{"compound": "BiS2", "space_group": "C2/m", "system": "(001) surface, 13.2 Å film", "method": "r2SCAN", "ionization potential [eV]": 5.20}
{"compound": "In", "space_group": "Fm-3m", "method": "PBEsol", "mean density of states in a window of roughly ±0.2 eV centred on EF [states/eV per atom]": 0.425, "mean magnitude of the group velocity on the Fermi surface [10⁵ m/s]": 15.10}
{"compound": "trigonal Co3Al2Fe", "space_group": "P-3m1", "method": "PBEsol", "volume [Å³ per atom]": 11.3}
{"compound": "FeB-type HfSi", "system": "Zr_Hf center, 1 in 16", "method": "r2SCAN+D3(BJ)-ATM", "remark": "doubtful: it includes the strain energy of another functional's geometry", "energy of substitution [eV]": -0.25}
{"compound": "insoluble anhydrite (CaSO4)", "system": "(001) surface, 10.5 Å film", "method": "PBEsol", "ionization potential [eV]": 7.16}
{"compound": "trigonal TaMoS2Se2", "space_group": "P3m1", "system": "neutral Se_Mo center, 24-atom cell, from the pure elements", "method": "PBE+D3(BJ)", "formation energy [eV]": 5.01}
{"compound": "orthorhombic RuIrO4", "space_group": "Cmmm", "method": "SevenNet-0 (machine-learned potential)", "lowest zone-centre optic mode frequency (negative when imaginary) [cm⁻¹]": 127.5}
{"compound": "hexagonal Al3B3N3SbP2", "space_group": "P-62m", "method": "r2SCAN", "remark": "doubtful: it includes the strain energy of another functional's geometry", "E_mix (ref. AlBNP and AlBNSb, both P-6m2) [meV per atom]": -53.88}
{"compound": "tetragonal B3AlP4", "space_group": "P-4m2", "system": "neutral V_P center (next to 2 B), 32-atom cell", "method": "PBEsol+D3(BJ)", "computed widest band gap in the vicinity of the Fermi level [eV]": 0.443, "computed E_gap (HOMO-LUMO) [eV]": 0.000}
{"compound": "HfSeTe", "system": "Br_Te center in a sheet, 1 in 12", "method": "PBEsol", "remark": "doubtful", "energy of substitution [eV]": -0.92}
{"compound": "Zr3N4", "space_group": "I-43d", "system": "neutral Zr vacancy, 28-atom cell", "method": "PBEsol", "average nearest-neighbor outward relaxation at the defect site [Å]": 0.443, "maximum host-atom displacement Δr_max [Å]": 0.800}
{"compound": "Sb4SeTe5", "space_group": "C2/m", "method": "PET-OMat-S+D3(BJ) (machine-learned potential)", "volume [Å³ per atom]": 30.8}